{"compound": "hydroxylated (-111) surface of monoclinic HfO2, bearing 2.3 terminal and 2.3 bridging OH groups per square nanometre", "system": "reaction O-H* + ZrCp(NMe2)3 → O-Zr(C5H5)(NMe2)2* + HNMe2 (first ligand exchange), slab model with a 1.31 nm² lateral cell", "method": "rev-vdW-DF2//r2SCAN+rVV10", "remark": "not checked against measurements", "adsorption energy before reaction (negative if bound) [eV]": -1.00, "reaction energy (from the separated reactants to the separated products) [eV]": -0.73, "reaction energy (from the separated reactants to the separated products, at the best site found) [eV]": -2.69, "reaction energy (from the separated reactants to the adsorbed products, before desorption) [eV]": -1.48, "desorption energy of the gaseous product [eV]": 0.75}
{"compound": "SiH(CH3)3(ads) → SiH(CH3)2(ads) + CH3(ads) on O-covered Ru(0001), initial O coverage 9.8 atoms nm⁻²", "system": "slab area 1.02 × 10⁻¹⁴ cm² per cell", "method": "RPBE//rev-vdW-DF2", "remark": "the barrier may be too high, as the path starts above the reactants' lowest state; the layer rearranges into a higher form than its reference, and a lower one may exist; any barrier to entering the layer is left out; DFT didn't follow the whole path", "energy of the transition state relative to the gas-phase reactant [eV]": 1.79}
{"compound": "Sc/H co-substituted polar orthorhombic Hf0.5Zr0.5O2, Sc at 6.25% of the cation sublattice and H at 3.12% of the anion sublattice", "system": "no applied stress, one SQS realization with cell contents Hf15Zr15Sc2O62H2", "method": "r2SCAN+rVV10", "mean static permittivity (at fixed strain)": 22.5, "static permittivity along the long axis a (at fixed strain)": 19.7, "static permittivity along b (at fixed strain)": 23.6, "static permittivity along the polar axis c (at fixed strain)": 24.1}
{"compound": "α-cristobalite SiO2(101) with 4.9 single silanols per nm²", "system": "reaction O-H* + SbI3 → O-SbI2* + HI (first ligand exchange), 1.63 nm² cell", "method": "transition-state theory on RPBE//r2SCAN+rVV10", "remark": "r2SCAN+rVV10 missed its lab check on barriers; a higher saddle may lie on the way", "log10 of the rate of crossing the barrier in s⁻¹ (from the gas at 1 Torr, per free site, 100 °C)": -18.2, "log10 of the rate of crossing the barrier in s⁻¹ (from the gas at 1 Torr, per free site, 200 °C)": -14.5, "log10 of the rate of crossing the barrier in s⁻¹ (from the gas at 1 Torr, per free site, 300 °C)": -12.1, "log10 of the rate of crossing the barrier in s⁻¹ (from the gas at 1 Torr, per free site, 400 °C)": -10.4}
{"compound": "tetragonal SrTiO3", "space_group": "I4/mcm", "system": "Ag on Ti's site, net spin 1 μB at charge -2 and 0 μB at charge -3", "method": "HSE06", "remark": "depends on the cell's size; may include a distortion of the host itself", "transition level above valence band (-2/-3) [eV]": 2.16, "transition level below conduction band (-2/-3) [eV]": 1.20}
{"compound": "amorphous indium-gallium oxide (1:5 In:Ga)", "system": "108 O atoms, sample 5, generated by quenching, no defect introduced", "method": "r²SCAN", "remark": "not checked against measurements; a learned potential made the glass", "mean initial-state O 1s binding-energy shift (of the 3 bonded to 2 Ga, relative to the mean of all) [eV]": -0.62, "mean initial-state O 1s binding-energy shift (of the 46 bonded to 3 Ga, relative to the mean of all) [eV]": 0.16, "mean initial-state O 1s binding-energy shift (of the 6 bonded to 4 Ga, relative to the mean of all) [eV]": 0.25, "mean initial-state O 1s binding-energy shift (of the 8 bonded to 2 In and 1 Ga, relative to the mean of all) [eV]": -0.43, "mean initial-state O 1s binding-energy shift (of the 4 bonded to 2 In and 2 Ga, relative to the mean of all) [eV]": 0.25, "mean initial-state O 1s binding-energy shift (of the 38 bonded to 1 In and 2 Ga, relative to the mean of all) [eV]": -0.13}
{"compound": "titanium diboride", "space_group": "P6/mmm", "system": "zirconium diffusion via vacancies, Ti sublattice, paired with V_Ti, rich limits at the elemental references or the onset of spontaneous vacancy formation, other compounds not considered", "method": "optB86b-vdW on r2SCAN geometries", "remark": "the same calculation in r2SCAN missed its lab check; may not be converged with the cell's size; diffusion in real samples may be far faster", "activation energy of diffusion with equilibrium vacancies (Ti-rich) [eV]": 11.50, "activation energy of diffusion with equilibrium vacancies (B-rich) [eV]": 8.21}
{"compound": "reactant adduct in the vapor-phase protolysis step Sn(CH3)3(OH) + H2O → Sn(CH3)2(OH)2 + CH4", "system": "2S+1 = 1", "method": "ωB97X-D3(BJ)", "Sn-C distance (bond that the reaction breaks) [Å]": 2.12, "Sn-C Mayer bond order (bond that the reaction breaks)": 1.06, "H-O distance (bond that the reaction breaks) [Å]": 0.98, "H-O Mayer bond order (bond that the reaction breaks)": 0.96, "Sn-O distance (bond that the reaction forms) [Å]": 3.37, "Sn-O Mayer bond order (bond that the reaction forms)": 0.06}
{"compound": "zinc- and zirconium-codoped wurtzite GaN, with 16.7% and 16.7% of cation sites occupied, respectively", "system": "(0001) film, biaxial strain ε = +2%, one Ga32Zn8Zr8N48 quasirandom cell, lowest-lying unconstrained +P to −P path found, 48 f.u.", "method": "r²SCAN", "remark": "not checked against measurements", "switching barrier [meV per formula unit]": 78.5}
{"compound": "subsurface B interstitial in Mo(111)", "system": "areal boron concentration 1.9 nm⁻², lowest-energy configuration with the atom in the first 2.15 Å below the surface", "method": "rev-vdW-DF2", "remark": "a host atom moved far off its site", "vibrational frequency of B in the fixed host (lowest of three modes) [cm⁻¹]": 236, "vibrational frequency of B in the fixed host (middle of three modes) [cm⁻¹]": 239, "vibrational frequency of B in the fixed host (highest of three modes) [cm⁻¹]": 768}
{"compound": "interstitial H near the interface of SiO2 on Si(111)", "system": "0.1 Å into the amorphous SiO2 from interface 1, bonded to 2 Si at charge +1, bonded to 1 Si at charge -1", "method": "HSE06", "remark": "one site in one model; its rebonding leaves an atom further out short of a bond; this method missed its lab check", "transition level above valence band of Si (+1/-1) [eV]": 0.61, "transition level below conduction band of Si (+1/-1) [eV]": 0.52, "transition level above valence band of amorphous SiO2 (+1/-1) [eV]": 4.11, "transition level below conduction band of amorphous SiO2 (+1/-1) [eV]": 3.36}
{"compound": "a-InGaZnO4 (cooling rate 3 K/ps)", "system": "O atom (bonded to 1 In, 1 Ga and 2 Zn at 1.87 to 2.18 Å), sample 6, generated by quenching, no defect introduced", "method": "r2SCAN with semicore states", "remark": "such values missed their lab check; a learned potential made the glass", "quadrupole coupling C_Q of ¹⁷O [MHz]": -2.22}
{"compound": "corundum (aluminium oxide)", "system": "aluminum-site technetium, charge +1, spin 3/2, about C3 symmetry, nucleus: Al with 6 O at 1.84 to 1.99 Å, 3.56 Å from the atom with the most spin, mean of 3 alike", "method": "r2SCAN on HSE06 geometries", "quadrupole coupling eQVzz/h of ²⁷Al [MHz]": 2.59, "net spin on the atom (in its Voronoi cell) [electrons]": 0.005}
{"compound": "bulk PdCl2", "space_group": "Pnnm", "system": "etch reaction PdCl2(s) + H(Me2amd)(g) → PdCl(Me2amd)(g) + HCl(g) (Me2amd = N,N'-dimethylacetamidinate)", "method": "r2SCAN+rVV10", "overall reaction energy per atom removed [eV]": 2.33}
{"compound": "trinickel silicide", "space_group": "Pm-3m", "system": "silicon-site magnesium", "method": "PBEsol on r2SCAN geometries", "remark": "not checked against measurements", "solution energy (against bulk Mg and bulk Si) [eV]": 1.93}
{"compound": "H-passivated Ge(111) surface with one H per top-layer Ge", "system": "ordered monolayer of the alkyne C6H10 (Ge-H* + R-C≡CH → Ge-CH=CHR*, R = butyl), coverage 4.81 molecules nm⁻², 2 per surface cell", "method": "r2SCAN+rVV10 on rev-vdW-DF2 geometries", "remark": "not checked against measurements", "reaction energy per molecule (from the uncoated surface and the gas, negative if favourable) [eV]": -2.33}
{"compound": "Co interstitial in a-Si4O5N2", "system": "charge: 0, configurational average over supercells", "method": "PBEsol on r2SCAN geometries", "remark": "not checked against measurements; a learned potential made the glass; charge or spin leaves the guest in some cells; an electronic state is unsure; a lower path may be missing", "barrier to migrate 10 Å from its lowest site [eV]": 2.56}
{"compound": "gas-phase reaction W(OH)2F4 + H2O → W(OH)3F3 + HF", "method": "ωB97M-V//ωB97X-D3(BJ)", "Eckart tunneling factor at the highest transition state (100 °C)": 1.1, "Eckart tunneling factor at the highest transition state (200 °C)": 1.1, "Eckart tunneling factor at the highest transition state (300 °C)": 1.1, "Eckart tunneling factor at the highest transition state (400 °C)": 1}
{"compound": "amorphous In-Ga-Zn-O (In:Ga:Zn = 5:1:6)", "system": "interstitial H (charge +1)", "method": "r²SCAN", "remark": "not checked against measurements; a learned potential made the glass; without the cell's charged background, about 0.2 eV higher per unit of positive charge; with the core hole its sign may differ; some sites aren't minima in HSE06; some sites include a lasting rearrangement of the glass", "initial-state O 1s binding-energy shift (averaged over the O other than a hydroxyl's within 4 Å of the defect, relative to the same atoms without it, mean over 30 sites) [eV]": 0.08, "initial-state O 1s binding-energy shift (averaged over the O other than a hydroxyl's within 4 Å of the defect, relative to the same atoms without it, lowest of 30 sites) [eV]": -0.11, "initial-state O 1s binding-energy shift (averaged over the O other than a hydroxyl's within 4 Å of the defect, relative to the same atoms without it, highest of 30 sites) [eV]": 0.21}
{"compound": "amorphous gallium-zinc oxide (2:1 Ga:Zn)", "system": "O atom (bonded to 3 Ga at 1.82 to 2.19 Å), sample 4, generated by quenching, no defect introduced", "method": "r2SCAN with semicore states", "remark": "such values missed their lab check; a learned potential made the glass", "quadrupole coupling C_Q of ¹⁷O [MHz]": 5.62}
{"compound": "β-Si3N4(10-10) with 4.5 NH2 and 4.5 NH per nm²", "system": "etch step (*N)3Si(NH2) + HCl(g) → (*N)2SiCl(NH2) + *NH (HCl breaking the Si-N back bond), 1.32 nm² cell", "method": "transition-state theory on HSE06-D3(BJ)//r2SCAN+rVV10", "remark": "r2SCAN+rVV10 missed its lab check on barriers; a higher saddle may lie on the way; a proton is already shared or passed in the adsorbed state; the saddle covers only a later part of the step", "log10 of the rate constant of crossing the barrier in s⁻¹ (from the adsorbed state, 25 °C)": -26.6, "log10 of the rate constant of crossing the barrier in s⁻¹ (from the adsorbed state, 250 °C)": -9.8, "log10 of the rate constant of crossing the barrier in s⁻¹ (from the adsorbed state, 600 °C)": -0.8}
{"compound": "gaseous InMeBr", "system": "name: bromo(methyl)indium", "method": "binary-encounter-Bethe (BEB) theory on G0W0 levels//ωB97X-D3(BJ)", "remark": "not checked against measurements", "electron energy at the peak of the ionization cross section [eV]": 64}
{"compound": "substitutional Si on the C site near the SiO2/4H-SiC(1-100) interface", "system": "distance to interface 2: 2.1 Å, within 4H-SiC, site coordination: 4 Si", "method": "HISS", "remark": "one site in one model; shallow levels aren't counted; includes a wider rearrangement of the stack; its rebonding leaves an atom further out short of a bond; its depth differs with its charge", "stable charge with the Fermi level at the VBM of 4H-SiC [e]": 4, "stable charge with the Fermi level at the CBM of 4H-SiC [e]": 0.00}
{"compound": "fluorinated m-HfO2(-111), F areal density 18.3 × 10¹⁴ cm⁻²", "system": "reaction Hf* + 4 F* + CH3SH(g) → Hf vacancy + HfF3(SCH3)(g) + HF(g) at a top Hf atom (originally bonded to 6 F; already out on the surface, 6.3 Å from its lattice site), rebuilt surface, 1.31 nm² simulation cell", "method": "r2SCAN+rVV10", "remark": "this method missed its lab check on which materials etch; the surface has many rebuilt forms, and lower ones may exist; the surface is metastable, as it has a lower form", "overall reaction energy per atom removed [eV]": 3.51}
{"compound": "reaction Ir(cod)(Cp)* → Ir(cod)* + (Cp)* on Ir(100)", "system": "cod: 1,5-cyclooctadiene", "method": "harmonic transition-state theory on RPBE//rev-vdW-DF2", "remark": "DFT didn't follow the whole path", "log10 of the forward rate constant in s⁻¹ (200 °C)": 10.4, "log10 of the forward rate constant in s⁻¹ (300 °C)": 10.7, "log10 of the forward rate constant in s⁻¹ (400 °C)": 10.9, "log10 of the backward rate constant in s⁻¹ (300 °C, per site at unit coverages)": -17.7, "log10 of the reaction probability per collision from the gas (300 °C)": -6.4}
{"compound": "osmium monosilicide", "space_group": "Pm-3m", "system": "unsupported 0.42-nm-thick nanosheet with (111) faces, made, 5 atomic layers, Si-terminated on both sides, T = 300 K, transport along [1-21]", "method": "RPBE on rescaled r2SCAN geometries", "remark": "not checked against measurements", "ballistic conductance per width (Fermi level shifted by -0.2 eV) [G₀/nm]": 3.14, "ballistic conductance per width (Fermi level shifted by -0.1 eV) [G₀/nm]": 3.62, "ballistic conductance per width (Fermi level shifted by +0.1 eV) [G₀/nm]": 4.03, "ballistic conductance per width (Fermi level shifted by +0.2 eV) [G₀/nm]": 3.48}
{"compound": "C-type yttrium(III) oxide", "system": "oxygen-site nitrogen neighboring hydrogen at an interstitial site, charge +1, spin 1/2, about C1 symmetry, nucleus: O with 4 Y at 2.25 to 2.34 Å, 3.02 Å from the atom with the most spin", "method": "DD-PBE0 on HSE06 geometries", "remark": "this charge is never the stable one", "isotropic ¹⁷O hyperfine coupling a [MHz]": -2.45, "axial ¹⁷O hyperfine coupling b (A∥ = a + 2b) [MHz]": -2.80, "quadrupole coupling eQVzz/h of ¹⁷O [MHz]": -1.08, "net spin on the atom (in its Voronoi cell) [electrons]": 0.015}
{"compound": "O adatom on Al-terminated Ni2Al3(10-11)", "method": "rev-vdW-DF2", "net Bader charge on the adsorbate [e]": -1.78, "work function change on adsorption (one adsorbate per 1.21 nm²) [eV]": 0.03, "highest harmonic wavenumber of the adsorbate [cm-1]": 468}
{"compound": "pristine Si(100) in the p(2×2) asymmetric-dimer structure", "system": "one impact of a neutral 25 eV Xe atom, at normal incidence, aiming point 0.1 Å from the highest Si atom, line of incidence 0.10 Å from surface Si and 1.82 Å from Si at a depth of 1.4 Å, substrate at 0 K", "method": "PBEsol molecular dynamics", "remark": "not checked against measurements; one trajectory, not a mean", "number of the slab's bonds left broken (between the atoms that remain, after relaxing)": 12, "number of new bonds in the slab (between the atoms that remain, after relaxing)": 19}
{"compound": "reaction WH2Cp2* + O* → WH2(Cp)* + cyclo[CH(O)CHCHCHCH]* on W(110)", "method": "r2SCAN+rVV10//rev-vdW-DF2", "remark": "this method puts whole depositions too far uphill; an adsorbate's ring lies on the surface, and has nearly left its metal", "reaction energy (each species adsorbed separately) [eV]": 1.15}
{"compound": "Si-O bond breaking by HF(aq) in SiO2 modeled as a SiF3-OSiH3 cluster", "system": "4 additional explicit water molecules, 1 M etchant, associative mechanism", "method": "ωB97M-V/C-PCM//B3LYP-D4", "remark": "this method missed its lab check", "Gibbs energy of the product complex relative to the separated reactants (25 °C) [kJ/mol]": 9.6}
{"compound": "diffusion of the Si self-interstitial along the coincidence interface of B20 CoSi(001) with Ti(0001)", "system": "matched at 6:15 surface cells, rotated by 0°, Ti strained by 3.4% and -0.5%", "method": "RPBE", "remark": "the same calculation in r2SCAN missed its lab check; an idealized interface; metastable, as the host can rebuild around the defect; not relaxed in its magnetic state; the defect's lowest form includes an antisite, and might come apart; the interface was relaxed in a higher electronic state", "segregation energy from the same defect in bulk CoSi (negative if bound) [eV]": -5.23}